Calculated properties

## ordered TaMn2Ge0.5Si0.5 (P4/mmm), lattice fixed to that of V2Mn4GeSi
DFT (PBEsol) results
compression modulus: 385 GPa

## Zr2GeSb3 (P-4m2)
PET-MAD-S 1.6 (machine-learned potential) results
compression modulus: 85 GPa

## BaSrHgPb (F-43m)
BEEF-vdW results
compression modulus: 24 GPa

## BaZrN2 (R-3m)
r2SCAN meta-GGA results
compression modulus: 148 GPa

## SrCoS2 (P4/nmm)
PET-OMat-S (machine-learned potential) results
compression modulus: 63 GPa

## ZrSe2 (R-3m)
r2SCAN+D3(BJ) results
compression modulus: 33 GPa

## AgCu3Al8 (C222)
MACE-MPA-0 (machine-learned potential) results
compression modulus: 98 GPa

## ordered Ta0.5Nb1.5CoSi2 (C2)
DFT (PBEsol) results
compression modulus: 226 GPa

## SrCuSn2Ge (I4mm)
r2SCAN meta-GGA results
compression modulus: 61 GPa

## Rb2Si3Te5 (C2/m)
DFT (PBEsol) results
compression modulus: 20 GPa

## ordered Na0.25Li0.75TaO3 (Im-3)
DFT (PBEsol) results
compression modulus: 144 GPa

## K3MnCl5 (I4/mcm)
r2SCAN meta-GGA results
compression modulus: 16 GPa